Q: What does r2SCAN+rVV10 give for amorphous Ge–Te–Se (24 at.% Ge, 44 at.% Te and 32 at.% Se) (remark: a learned potential made the glass)?
A: The density is 4.914 g/cm³, the Young's modulus is 17.751 GPa, the mean coordination is 2.547, the mean bond length is 2.551 Å and the formation energy is -0.049 eV/atom.